DFT results

| formula | system | method | Wiberg bond order between the central Ga and the leaving O |
|---|---|---|---|
| first intermediate in the aqueous cleavage of the Ga-O bond of Ga(OH)2(H2O)-OGa(OH)2(H2O) (a cluster model of Ga2O3) by two HF | 3 further explicit waters, etchant at 1 mol/L, its parts already together, a path on which the metal first binds the new group; at this point: with the bond whole and a new group other than water on the metal | ωB97M-V/SMD//B3LYP-D4 | 0.45 |